r2SCAN gives D024 TiNi₃ a phonon-limited resistivity at 300 K of 24 μΩ cm.
r2SCAN predicts that Y₂NiCu₃Ga₄ (P4̄m2) has a phonon-limited resistivity at 300 K of 21 μΩ cm.
r2SCAN gives La3In4Ge (I4/mcm) a phonon-limited resistivity at 300 K of 160 μΩ cm.
r2SCAN predicts that ThCr2Si2-type SrCo2Si2 (I4/mmm) has a phonon-limited resistivity at 300 K of 15 μΩ cm.
r2SCAN predicts that SrRu₂As₂ (I4/mmm) has a phonon-limited resistivity at 300 K of 36 μΩ cm.
r2SCAN gives LaNi2As2 (P4/nmm) a phonon-limited resistivity at 300 K of 48 μΩ cm.
r2SCAN predicts that rock-salt ThAs has a phonon-limited resistivity at 300 K of 18 μΩ cm.
r2SCAN gives C14 Laves phase ZrTc₂ a phonon-limited resistivity at 300 K of 89 μΩ cm.